Within r2SCAN+rVV10, the reaction Si2H6(g) + H* → Si2H5* + H2(g) (exchange with a surface group; the molecule's Si atom gives one of its own H atoms to the leaving group, and takes the surface's) at a surface Ge atom on H/Ge(110) (surface cell area 1.36 nm²) is found to have a lower bound on the transition state's imaginary frequency of 779 cm-1.